1. PbMg(TeO3)2 (space group P-3m1): HSE06 hybrid DFT calculated band gap 3.6 eV
2. scheelite LiLuF4: PBE0 net moment 0.0 μB/atom
3. Li2EuCd (space group Fm-3m): r2SCAN meta-GGA bulk modulus 24 GPa
4. Ag2Mg3C9Cl8 (space group P-3m1): r2SCAN+rVV10 energy of formation -1.0 eV/atom
5. LiBiF4 (space group Pmmn): HSE06 hybrid DFT calculated least direct gap 6.44 eV, density 6.01 g/cm³, energy above competing phases 40 meV/atom
6. Rb3SbTe4 (space group I-43m): r2SCAN meta-GGA net moment 0.0 μB/atom
7. B2 VRu (space group Pm-3m), no spin: r2SCAN meta-GGA energy of formation -0.3 eV/atom
8. ScAuGe (space group P-62m): r2SCAN meta-GGA density 9.55 g/cm³, energy above competing phases 17 meV/atom, cohesive energy 4.55 eV/atom, states at Fermi level 0.17 per eV per atom
9. Cs5Zr2Br2F11 (space group C2/m): r2SCAN meta-GGA net moment 0.0 μB/atom
10. LiBeSbF6 (space group P21): HSE06 hybrid DFT calculated least direct gap 6.62 eV
11. Lu2Sc2Zr3O12 (space group P1): r2SCAN meta-GGA energy of formation -3.8 eV/atom
12. FeVO(PO4) (space group C2/c): r2SCAN+U largest atomic moment 3.52 μB, magnetisation 0.26 T, lead of parallel spins over the best other order -4 meV per magnetic atom